Calculated properties

[r2SCAN with independent particles and HSE06's gap] AlSnO(BO3) (Pnma): electronic contribution to the relative permittivity at the independent-particle level = 3.96, Abbe's number = 19.0, polarization-dependent absorption edge shift = 0.24 eV, theoretical maximum solar cell efficiency for a film 500 nm thick = 0.1 %, abs. coeff. (589 nm) = 0.00 per μm
[HSE06] TlPaO4 (I41/a): calculated direct band gap = 3.11 eV
[r2SCAN+rVV10] K4PN3 (R3): formation energy per atom = -0.42 eV/atom
[r2SCAN, for the best-conducting or the mean polarisation] SrBe2Ge2 (P4/nmm): lowest plasmon resonance energy (max-conductivity or avg. polarization) = 14.68 eV
[r2SCAN] Sr2GaSi3 (P-6m2): integrated solar absorptance A_sol of an optically flat surface = 48 %, quasi-static Q_LSPR (−ε1/ε2) at 800 nm = 0.76, optical reflectance for 800 nm light = 66 %, luminous transmittance in daylight (10 nm film) = 50 %, difference in %R between polarizations (λ = 800 nm) = 11 points
[r2SCAN] SrPtP (P-6m2), wavelength: 633, thickness: 10: b* (yellowness/blueness) = 11, chroma = 11, integrated solar absorptance A_sol of an optically flat surface = 47 %, luminous transmittance T_lum at a film thickness of 10 nm = 60 %, energy width of the hyperbolic regime = 0.93 eV
[r2SCAN] Li2SeO4·H2O (P1): total magnetic moment per atom = 0.00 Bohr magnetons per atom
[r2SCAN] RbLuF4 (Cmcm): optical permittivity ε_opt = 1.97, lowest zone-center optical phonon frequency = 25 cm^-1, ω_max(Γ) with LO–TO splitting = 544 cm^-1
[r2SCAN] MgAg6Sn (Fm-3m): calculated electronic band gap = 0.00 eV
[r2SCAN] AlB4O6N (P63mc): total magnetic moment per atom = 0.00 Bohr magnetons per atom
[PBEsol, quasi-harmonic to first order] Ga2Al5Ge3Sb6 (Imm2): orientationally averaged linear TEC α at room temperature (GGA-PBEsol) = 5.0 ppm/°C, PBEsol mean coefficient of linear thermal expansion (CLTE) between 300 and 1000 K = 5.7 ppm/°C, thermodynamic Gruneisen parameter γth from PBEsol at room temperature = 0.57, PBEsol thermal pressure coefficient at room temperature = 0.80 MPa/K
[r2SCAN+rVV10 with independent particles and HSE06's gap] Bi4O7 (P-1), gap: HSE06, wavelength: 589, thickness: 500: polarization-dependent absorption edge shift = 0.21 eV, abs. coeff. (589 nm) = 0.00 per μm, theoretical maximum solar cell efficiency for a film 500 nm thick = 12.8 %, electronic contribution to the relative permittivity at the independent-particle level = 5.83